Simulation summary

LAK with a full core hole on r2SCAN geometries run on amorphous phase of In-Ga-Zn-O with 2:1:2 cation stoichiometry, O atom (neighbours Ga at 1.88 Å (which has 4 O), In at 2.06 Å (5 O), In at 2.30 Å (6 O); 2.24 Å from the defect) at an O vacancy (charge +2; the missing O was bonded to 2 In and 1 Ga; nearest metals Ga at 2.0 Å, In at 2.2 Å, In at 2.5 Å, Ga at 3.3 Å and Zn at 3.6 Å) (remark: such values missed their lab check; a learned potential made the glass; includes a lasting rearrangement of the glass) finished: defect-induced shift of the same atom's O K-edge onset = -0.73 eV, O K-edge absorption centroid shift relative to the same atom without the defect = 0.14 eV
r²SCAN run on amorphous phase of In-Ga-Zn-O with 1:3:6 cation stoichiometry, Zn atom (neighbours O at 1.97, 1.98, 2.07, 2.23 and 2.29 Å; nearest metal Zn at 2.88 Å; 2.5 Å from the defect) at interstitial H (charge +1; as a hydroxyl; nearest metals Zn at 2.3 Å, Zn at 2.4 Å, Zn at 2.5 Å, Ga at 2.8 Å and Zn at 2.8 Å) (remark: such values missed their lab check; a learned potential made the glass) finished: ⁶⁷Zn NQCC (C_Q) = -25.7 MHz, EFG tensor asymmetry = 0.17
DD-PBE0 on HSE06 geometries run on gallium(III) nitride, iron at the gallium position complexed with phosphorus at the nitrogen position, charge q = +1, electron spin 2, symmetry ≈ C_3v (remark: may be spin-contaminated) finished: total net spin on iron atoms = 3.53 electrons, total net spin on gallium atoms = 0.12 electrons, total net spin on nitrogen atoms = 0.52 electrons, total net spin on phosphorus atoms = -0.17 electrons
r2SCAN ΔSCF on r2SCAN+rVV10 geometries run on pristine rhodium (111) substrate, O atom (in CO; bonded to C; O-C 1.15 Å) of reacted Cr(CO)6 (split into C4CrO4 (on Rh) and 2 × CO (on Rh)), adsorbed at an areal density of 1.01/nm² (remark: its lab check passed, but had no case like this; other products may be lower) finished: O 1s core-level binding energy (CLBE, Fermi-level reference, aligned to one measured peak) = 532.01 eV